Simulation summary

Formula	System	Functional	Remark	Density of states within about 0.2 eV of the Fermi level [states/eV per atom]
NbMo	film, in (100) orientation,, about 8 Å thick, with Ta for the outermost Mo	WC	doubtful	1.004